DFT results

crystal & space group & theory & remark & computed band gap [eV] \\
\hline
Cs$_{2}$TaNBr$_{4}$ & #99 & HSEsol & - & 2.39 \\
In$_{2}$Se$_{2}$S & #9 & an optimally tuned hybrid with spin-orbit coupling & - & 2.24 \\
Co$_{2}$Au$_{2}$Se$_{5}$ & #6 & r2SCAN+rVV10 & - & 0.00 \\
Ra2RhO5 & Pnma & HSE06 & - & 1.62 \\
YBiSnO6 & P-31c & r2SCAN+rVV10 & - & 2.42 \\
YCrC2 & P63/mmc & r2SCAN & - & 0.00 \\
CsNdHgTe3 & Cmcm & r2SCAN+rVV10 & 4f levels left out & 1.28 \\
Y$_{2}$AgCuO$_{4}$ & #12 & r2SCAN & - & 2.74 \\
Na$_{2}$OsF$_{7}$ & #12 & r2SCAN & - & 1.14 \\
Mn$_{2}$Ga$_{2}$Al$_{2}$Te$_{7}$Se & #6 & HSE06 & - & 1.22 \\
ZnGaPO & #143 & r2SCAN+rVV10 & - & 0.00 \\
Cr$_{2}$TiCN$_{2}$ & #164 & r2SCAN & - & 0.24 \\
BeSi$_{2}$O$_{5}$ & #2 & r2SCAN+rVV10 & - & 6.18 \\
4H-germanium & #194 & r2SCAN & - & 0.27 \\
Cs$_{2}$MgTe$_{2}$ & #72 & HSE06 & - & 3.12 \\
Ag2AlSn3Ge3 & Imma & r2SCAN & - & 0.00 \\